SevenNet-l3i5 (machine-learned potential) predicts that tetragonal CaMgBiH (No. 129) (remark: without LO-TO splitting) has a highest phonon wavenumber at q = 0 (without LO–TO splitting) of 786 cm-1.
HSE06+D3 gives triclinic IBrCl₂ (No. 2) (remark: without LO-TO splitting) a highest phonon wavenumber at q = 0 (without LO–TO splitting) of 325 cm-1.
r2SCAN meta-GGA predicts that orthorhombic ordered ScP₀.₂₅As₀.₇₅ (No. 65) (ε_[010] = +3%, uniaxial) (remark: without LO-TO splitting) has a highest phonon wavenumber at q = 0 (without LO–TO splitting) of 294 cm-1.
r2SCAN meta-GGA predicts that tetragonal K₂GeMoN₄ (No. 82) (remark: without LO-TO splitting) has a highest phonon wavenumber at q = 0 (without LO–TO splitting) of 1029 cm-1.
MACE-MPA-0 (machine-learned potential) gives MgIrPtZn (F-43m) (remark: without LO-TO splitting) a highest phonon wavenumber at q = 0 (without LO–TO splitting) of 312 cm-1.
DFT (PBEsol) gives NaInSnF6 (P312) (-0.5% biaxial strain in the (0001) plane) (remark: without LO-TO splitting) a highest phonon wavenumber at q = 0 (without LO–TO splitting) of 519 cm-1.
MACE-MPA-0 (machine-learned potential) gives rhombohedral Sc₂CaSnO₆ (No. 146) (remark: without LO-TO splitting) a highest phonon wavenumber at q = 0 (without LO–TO splitting) of 620 cm-1.
DFT-LDA gives CdBe3S3Se (Pmm2) (-1.5% uniaxial strain along [100]) (remark: without LO-TO splitting) a highest phonon wavenumber at q = 0 (without LO–TO splitting) of 630 cm-1.
rVV10 gives BaGa2H6 (R3m) (remark: without LO-TO splitting) a highest phonon wavenumber at q = 0 (without LO–TO splitting) of 1761 cm-1.
DFT (PBEsol) gives tetragonal V₄NbB₄ (No. 87) (in the V₄NbC₄ lattice) (remark: without LO-TO splitting) a highest phonon wavenumber at q = 0 (without LO–TO splitting) of 750 cm-1.
r2SCAN+rVV10 gives trigonal ordered TiS₁.₅Te₀.₅ (No. 156) (remark: without LO-TO splitting) a highest phonon wavenumber at q = 0 (without LO–TO splitting) of 382 cm-1.
DFT (PBEsol) predicts that trigonal ordered Ga₀.₅Al₀.₅As₀.₂₅P₀.₇₅ (No. 156) (remark: without LO-TO splitting) has a highest phonon wavenumber at q = 0 (without LO–TO splitting) of 435 cm-1.
r2SCAN meta-GGA predicts that K2AgSb (Cmcm) (-1.5% uniaxial strain along [100]) (remark: without LO-TO splitting) has a highest phonon wavenumber at q = 0 (without LO–TO splitting) of 191 cm-1.
PET-OMAD-S (machine-learned potential) predicts that tetragonal Ba₄PbTeSe₄ (No. 87) (remark: without LO-TO splitting) has a highest phonon wavenumber at q = 0 (without LO–TO splitting) of 131 cm-1.
HSE06 hybrid DFT predicts that tetragonal Bi₂O₂Te (No. 139) (ε_[001] = +2%, uniaxial) (remark: without LO-TO splitting) has a highest phonon wavenumber at q = 0 (without LO–TO splitting) of 401 cm-1.
DFT (PBEsol) predicts that Ag3TaSSe3 (R3m) (remark: without LO-TO splitting) has a highest phonon wavenumber at q = 0 (without LO–TO splitting) of 378 cm-1.
DFT (PBEsol) predicts that orthorhombic MnFeSi₈ (No. 65) (remark: without LO-TO splitting) has a highest phonon wavenumber at q = 0 (without LO–TO splitting) of 446 cm-1.
DFT (PBEsol) predicts that rhombohedral Hf₂GaC (No. 166) (remark: without LO-TO splitting) has a highest phonon wavenumber at q = 0 (without LO–TO splitting) of 606 cm-1.
r2SCAN+D3(BJ) gives trigonal LaPtI (No. 164) (remark: without LO-TO splitting) a highest phonon wavenumber at q = 0 (without LO–TO splitting) of 168 cm-1.
DFT (PBEsol) predicts that rhombohedral In₄NAs₃ (No. 160) ((0001)-plane biaxial strain: -2.4%) (remark: without LO-TO splitting) has a highest phonon wavenumber at q = 0 (without LO–TO splitting) of 489 cm-1.
r2SCAN meta-GGA predicts that Sr2IrPtIn4 (Amm2) (on the lattice of Sr2CoIrIn4) (remark: without LO-TO splitting) has a highest phonon wavenumber at q = 0 (without LO–TO splitting) of 164 cm-1.
PET-OMAD-S (machine-learned potential) gives orthorhombic Sc₃SiTe₂ (No. 71) (remark: without LO-TO splitting) a highest phonon wavenumber at q = 0 (without LO–TO splitting) of 346 cm-1.
r2SCAN meta-GGA gives Pb2Ge3 (C2/m) (remark: without LO-TO splitting) a highest phonon wavenumber at q = 0 (without LO–TO splitting) of 250 cm-1.
DFT (PBEsol) gives Ca2Cd2ZnTe5 (R3m) (remark: without LO-TO splitting) a highest phonon wavenumber at q = 0 (without LO–TO splitting) of 230 cm-1.